Simulation summary

transgranular (lattice) diffusion of S in fcc Ag
functional: RPBE
remark: the same calculation in r2SCAN missed its lab check
E_m of the substitutional S–Ag vacancy pair: 0.44 eV
migration barrier of the S interstitial or interstitialcy: 0.37 eV